First-principles data

According to Meep, on r²SCAN, CuPt3Y2 (R-3m) has an image contrast of the mask's dense lines of 96.3 % and a mask-induced best-focus difference between two pitches of 6.4 nm.
At the r²SCAN level, Mo4GaSe4S4 (F-43m) shows a mean atomic volume of 20 Å³ per atom.